DFT results

Compound	Case	Theory	Remark	Result
Si(100)-(2×1), with one Cl on each dimer atom	etch step (*Si)2(*SiCl)Si• + CHF3(g) → (*Si)2(*SiCl)SiF + CHF2(g) (the dangling bond taking F from CHF3), 1.18 nm² cell	HSE06-D3(BJ)//r2SCAN+rVV10	its electronic state is in doubt; its k-points omit Γ, so the gap may be too wide	calculated energy gap E$_g$ of the thin slab with its surface states at the transition state 0.44 eV
a-SiO$_2$ (1.4 free OH nm⁻²)	etch step (*O)3Si(OH) + HCl(g) → (*O)2SiCl(OH) + *OH (HCl breaking the Si-O back bond), at the Si that starts bonded to O at 1.62, O at 1.64, O at 1.64 and O at 1.66 Å, whose 1.66 Å bond breaks, 1.45 nm² cell	HSE06-D3(BJ)//r2SCAN+rVV10	one patch of a glass that a learned potential made; one site of one small amorphous model; the surface is metastable, as it has a lower form	calculated electronic band gap of the thin slab prior to the step, with surface states included 6.90 eV; highest occupied level of the slab relative to the vacuum level before reaction -8.95 eV; vacuum-aligned LUMO level of the starting slab -2.05 eV
AlN(10-10), with one NH2 on each top Al and one H on each top N	reaction N-AlMe2* + N → N-AlMe(CH2)* + NH (hydrogen abstraction by a radical; following N-H* + AlMe3 → N-AlMe2* + CH4; the grafted Al is bonded to one N and one NH2 of the surface), 0.93 nm² cell	HSE06-D3(BJ)//r2SCAN+rVV10	-	calculated thin-slab band gap with surface states for the starting surface 4.93 eV; highest occupied level of the slab relative to the vacuum level before the reaction -6.18 eV; E$_{LUMO}$ − E$_{vac}$ of the slab before reaction -1.25 eV; calculated band gap E$_g$ of the thin slab with surface states at the transition-state geometry 3.34 eV; calculated gap between the highest occupied and lowest unoccupied levels of the reacted thin slab (surface states included, any gaseous product removed) 3.61 eV; energy of the slab's highest occupied state with respect to vacuum after reaction and desorption of any gaseous byproduct -5.82 eV
dimerized Si$_{0.5}$Ge$_{0.5}$(100) with OH at the Si end and H at the Ge end of each dimer, on alternating sides of the row	etch step (*Ge)2(*GeH)Si(OH) + HF(g) + H2O(g) → (*Ge)2(*GeH)SiF + H2O(g) + H2O(g) (HF replacing OH, with H2O as the proton's relay), at the Si that starts bonded to O at 1.66, Ge at 2.39, Ge at 2.39 and Ge at 2.46 Å, whose 1.66 Å bond breaks, 1.22 nm² cell	HSE06-D3(BJ)//r2SCAN+rVV10	its k-points omit Γ, so the gap may be too wide; one random arrangement of the alloy	calculated electronic band gap of the thin slab prior to the step, with surface states included 1.89 eV; highest occupied level of the slab relative to the vacuum level before reaction -4.99 eV; vacuum-aligned LUMO level of the starting slab -3.10 eV; calculated post-step slab gap (thin slab, incl. surface states, free of gaseous products) 1.90 eV; E$_{HOMO}$ − E$_{vac}$ of the slab (after the step, any gaseous product desorbed) -5.21 eV; vacuum-referenced energy of the slab's lowest unoccupied state after reaction and desorption of any volatile product -3.31 eV